First-principles data

monoclinic calcium lanthanum silver selenide (CaLaAgSe3) [#11] was studied in r²SCAN, where its mean distance between the calcium site and the 10 closest atoms equals 3.313 Å.